First-principles data

Compound	Case	Theory	Remark	Quadrupole coupling C_Q of ¹⁷O [MHz]
amorphous Ga-Zn oxide (Ga:Zn = 2:1)	O atom (bonded to 1 Ga and 2 Zn; 3.26 Å from the defect) at interstitial H (charge +1; as a hydroxyl; nearest metals Ga at 2.2 Å, Ga at 2.4 Å, Ga at 2.6 Å, Ga at 3.1 Å and Zn at 3.3 Å)	HSE06 on r2SCAN geometries	such values missed their lab check; a learned potential made the glass	5.58